Crystal & Symmetry & System & Theory & Result \\
\hline
Ga4PAsSb2 & R3m & at 4.5 GPa & r²SCAN+rVV10 & electronic density of states near the Fermi level (within about 0.2 eV) 0.015 states/eV per atom \\
orthorhombic Hf1 Mo1 Pt4 & Pmmm & - & GGA-PBEsol & electronic density of states near the Fermi level (within about 0.2 eV) 0.565 states/eV per atom \\
hexagonal Ge1 Ru1 & P6/mmm & - & WC & electronic density of states near the Fermi level (within about 0.2 eV) 1.207 states/eV per atom \\
ZrPd3 & Pm-3m & on the lattice of TiPd3 & HSE & electronic density of states near the Fermi level (within about 0.2 eV) 0.268 states/eV per atom; average Fermi velocity 3.416 10⁵ m/s \\